1. anatase TiO2 co-doped with 1 Be and 2 Ta on Ti sites per 8 formula units, lowest arrangement found, stress-free, space group P1, the ideal anatase cell's axes a ≤ b: PBEsol on r2SCAN+rVV10 geometries (remark: not checked against measurements) ⟨Z*aa⟩ of Be 2.58 e, avg. Be Born effective charge (BEC, bb component) 2.09 e, average c-axis Born charge of beryllium 2.29 e, ⟨Z*aa⟩ of O -2.94 e, avg. O Born effective charge (BEC, bb component) -3.03 e, average c-axis Born charge of oxygen -2.64 e